compound; space group; system; theory; work function [eV]
tetragonal Fe3Co4; I4/mmm, #139; (105) face; r²SCAN; 4.57